Computed values

Crystal & Space group & Case & Theory & Remark & Result \\
\hline
adlayer of atomic Ru on Ru/Si-terminated CsCl-type RuSi(110) & - & periodic surface cell of 0.97 square nanometres & rev-vdW-DF2 & not checked against measurements; the surface itself rearranges; lies above a mixture of thinner and denser layers in rev-vdW-DF2 & average formation energy per adsorbed species at 12.3 per square nanometre, referred to solid ruthenium 0.88 eV \\
gaseous CCl2BrI & - & name: bromodichloroiodomethane & ωB97M-V without VV10//ωB97X-D3(BJ) & - & electric dipole moment 0.44 D \\
entrance-channel complex of the gas-phase NbBr$_5$ + Al(CH$_3$)$_2$Cl → NbBr$_4$Cl + Al(CH$_3$)$_2$Br exchange reaction & - & spin singlet & ωB97X-D3(BJ) & - & distance between the Nb and Br atoms whose bond is broken in the reaction 2.56 Å; niobium-bromine bond order from Mayer analysis for the bond that the reaction breaks 0.86; distance between the Al and Cl atoms whose bond is broken in the reaction 2.14 Å; aluminum-chlorine bond order from Mayer analysis for the bond that the reaction breaks 1.04; d(Nb–Cl) for the bond formed by the reaction 4.83 Å; Mayer bond order (MBO) of the Nb–Cl bond created during the reaction 0.00 \\
polar orthorhombic (Pca21) Hf0.5Zr0.5O2 with Al on 12.5% of the cation sites, Ce on 6.25% of the cation sites and compensating vacancies on 3.12% of the O sites & - & stress-free, one quasi-random Hf13Zr13Al4Ce2O62 cell, lowest unconstrained path found for polarization reversal in 32 formula units & HSE06 on r2SCAN+rVV10 geometries & not checked against measurements & transition-state energy for polarization switching, relative to the initial polar state 58.1 meV per formula unit \\
gas-phase dissociation SnPhCl3 → SnCl3 + Ph & - & - & ωB97M-V//ωB97X-D3(BJ) & not checked against measurements & bond dissociation energy at 0 K 3.29 eV \\
surface reaction CH$_3$CH$_2$I_ads → C$_2$H$_5$_ads + I_ads on single-crystal Ni(111) & - & - & optB88-vdW//rev-vdW-DF2 & the same calculation in rev-vdW-DF2 missed its lab check; only an estimate, as no saddle converged & activation barrier relative to the adsorbed reactant 0.54 eV; E$_{TS}$ relative to the gas-phase reactant -0.57 eV \\
amorphous HfO$_2$ surface with an OH density of 6.7 nm⁻² & - & reaction C6H13S* → C6H12 + S* + H* at a full inhibitor layer of hexanethiol (bound by HexSH + OH* → C6H13S* + H2O; 4.2 per nm²), 1.19 nm² periodic slab model & ωB97M-V//r2SCAN+rVV10 & r2SCAN+rVV10 missed its lab check on layers' densities and losses; one patch of a glass that a learned potential made & activation barrier 2.54 eV; reaction energy to the adsorbed products 1.07 eV; energy of reaction to the separated products 2.14 eV; E$_{des}$ of the gaseous product 1.07 eV \\
amorphous SiO$_2$ surface with an OH density of 4.1 nm⁻² & - & MoO2Cl2 adsorbed on a full inhibitor layer of pivalic acid (bound by tBuCOOH + OH* → C5H9O2* + H2O; 2.8 per nm²), 1.45 nm² periodic slab model & transition-state theory on r2SCAN+rVV10 & not checked against measurements; one patch of a glass that a learned potential made; the slab has a lower form; with estimated vibrations & Arrhenius activation energy E$_a$,des for desorption of the intact molecule, T = 400 °C 0.63 eV; log10(ν$_{des}$ / s⁻¹) for desorption of the intact molecule at 400 °C 17.7; log10 of the rate coefficient for molecular desorption in s⁻¹ at 250 °C 11.6; log10 of the rate coefficient for molecular desorption in s⁻¹ at 400 °C 13.0 \\
the gas-phase reaction InMe2(dmp) + HF → InMe2F + NMe2Pr & - & dmp: 3-dimethylaminopropyl & ωB97M-V//PBE0-D3(BJ) & not checked against measurements; the barrier from the reactants' complex may be much higher & one-step enthalpic barrier at 298 K, measured from the isolated reactants 21.0 kJ/mol; apparent Gibbs free energy barrier of the single step at 298 K and 1 bar, relative to infinitely separated reactants 65 kJ/mol; apparent Gibbs free energy barrier of the single step at 500 K and 1 bar, relative to infinitely separated reactants 95 kJ/mol; apparent Gibbs free energy barrier of the single step at 700 K and 1 bar, relative to infinitely separated reactants 125 kJ/mol \\
the reaction Si(CH3)2(OH)* → Si(CH3)(OH)* + CH3* on W(110) & - & - & optB88-vdW//rev-vdW-DF2 & the same calculation in rev-vdW-DF2 missed its lab check & activation barrier relative to the adsorbed reactant 0.60 eV \\
alpha-alumina & R$\bar{3}$c & antimony atom occupying an aluminum lattice site, charge state 0, 1×10²⁰ defects per cm³ & r2SCAN + T-matrix and Boltzmann transport & this method missed its lab check & average phonon-defect scattering rate at 2 THz due to force-constant changes only 0.61 ns⁻¹; average phonon-defect scattering rate at 3 THz due to force-constant changes only 3.2 ns⁻¹; average phonon-defect scattering rate at 4 THz due to force-constant changes only 11 ns⁻¹; average phonon-defect scattering rate at 6 THz due to force-constant changes only 110 ns⁻¹; average phonon-defect scattering rate at 8 THz due to force-constant changes only 150 ns⁻¹; average phonon-defect scattering rate at 12 THz due to force-constant changes only 180 ns⁻¹ \\
amorphous InGaZnO4 of low density (4.75 g/cm³) & - & 17 O atoms (those within 4 Å of the defect) at an O vacancy holding two H (charge 0; as two H on metals; the missing O was bonded to 2 In, 1 Ga and 1 Zn; nearest metals Zn at 2.0 Å, Ga at 2.4 Å, In at 2.5 Å, In at 2.5 Å and Ga at 3.3 Å) & r²SCAN & not checked against measurements; a learned potential made the glass & average defect-induced change in the initial-state O 1s binding energy of the same atoms 0.04 eV \\
amorphous In-Ga-Zn-O (In:Ga:Zn = 1:3:2) & - & O atom (bonded to 1 In, 1 Ga and 2 Zn at 1.86 to 2.22 Å), quenched, defect-free, sample ID 7 & r²SCAN & such values missed their lab check; a learned potential made the glass & ¹⁷O QCC (C_Q) -3.35 MHz; asymmetry parameter of the nuclear quadrupole interaction 0.56 \\
the gas-phase dissociative electron attachment e⁻ + IrCp(C2H4)(CO) → Ir(C2H4)(CO) + Cp⁻ & - & - & ωB97M-V//ωB97X-D3(BJ) & not checked against measurements & thermochemical threshold at 0 K 2.30 eV \\
titanium nitride & Fm$\bar{3}$m & freestanding (110) thin film (t = 0.45 nm), 3 monolayers & RPBE on rescaled r2SCAN geometries & not checked against measurements & E − E$_{bulk}$ per atom at 0 K 0.676 eV per atom; excess energy normalized by the nominal surface area at 0 K 2.52 J m⁻² \\
rhombohedral antimony telluride & - & silicon atom occupying an antimony lattice site, μ$_i$ = μ$_i$(pure element) for every species & HSE06 & an unsure finite-size correction; not checked against measurements & E$_{form}$ (E$_F$ at midgap) 0.54 eV; stable charge state q at midgap E$_F$ -1 e; charge-state -1 formation energy (E$_F$ at the VB maximum) 0.76 eV \\